Formula	Symmetry	System	Method	Remark	Result	experiment
YGaAl4N6	Cm	-	PBE0@PBE	-	computed smallest direct gap 4.791 eV	-
gallium monotelluride	-	atomically thin sheet, cell parameters taken from GaSe	PBEsol	-	ionization potential 4.37 eV	-
ScZrCo4	F-43m	-	revPBE	-	density of states within about 0.2 eV of the Fermi level 1.046 states/eV per atom	-
InGaAs2	P3m1	-	PBE	-	lowest optical phonon at the zone centre (negative if imaginary) 46.38 cm⁻¹	-
Ni2Pt2GeSi3	Pm	uniaxial [010] strain of +1.6%	PBE	doubtful: the k-mesh, or the interpolation on it, may be too coarse	density of states within about 0.2 eV of the Fermi level 0.297 states/eV per atom	-
Cd3Zn3STe5	Cm	-1.5% biaxial strain parallel to (001), zero out-of-plane strain	PBEsol	-	mean electron effective mass 0.09 electron masses	-
Sc2CS	P3m1	(0001)-plane biaxial strain: -1.5%	PBE	-	volume 19.7 Å³ per atom	-
tetragonal strontium hafnium oxide	-	-	PW91	-	computed band gap 4.05 eV	SrHfO3 (cubic perovskite, Pm-3m): band gap 6.1 eV
BaPb2Sn3O9	P4/mmm	-	SevenNet-l3i5 (machine-learned potential)	-	volume 14.3 Å³ per atom	-
NbMoRu2	P4/mmm	+1.5% biaxial strain in the (100) plane, other dimensions held	PET-OMAD-S (machine-learned potential)	without LO-TO splitting	highest zone-center phonon frequency 197 cm⁻¹	-
GaB2N2Sb	Cm	-	r2SCAN	-	density of states within about 0.2 eV of the Fermi level 0.229 states/eV per atom	-
HfZrMo4N6	C2/m	-	PW91	-	volume 11.1 Å³ per atom	-
HfZr2CN2	P3m1	-	LAK	-	volume 12.5 Å³ per atom	-
Ba2SrHf3O9	Pmm2	-	PBEsol	-	computed band gap 3.61 eV	-
GeSb2SeTe3	-	atomically thin sheet, uniaxial strain ε_xx = -0.5%, x ∥ shortest lattice vector	LDA	doubtful: the gap is so narrow that the bands may be inverted	mean electron effective mass 0.10 electron masses	-
Be4TiV	F-43m	+2.4% biaxial strain parallel to (110), zero out-of-plane strain	PBEsol	-	net magnetic moment 0.39 μB per atom	-